First-principles data

formula  space group  functional  Co–neighbour distance averaged over the 12 closest atoms [angstrom]  Ni–neighbour distance averaged over the 12 closest atoms [angstrom]
Nb3Co3Ni5  Cm  DFT-PBE  2.607  2.603